amorphous InGaZnO4, O atom (bonded to 2 In and 2 Ga; 2.76 Å from the defect) at an O vacancy (charge 0; the missing O was bonded to 1 In, 1 Ga and 1 Zn; nearest metals Ga at 1.8 Å, In at 2.1 Å, Zn at 2.4 Å, Ga at 2.8 Å and Ga at 3.2 Å) by DFT-r2SCAN (remark: such values missed their lab check; a learned potential made the glass; it may ionize in a larger cell) → quadrupole coupling C_Q of ¹⁷O 2.79 MHz, field-gradient asymmetry η 0.54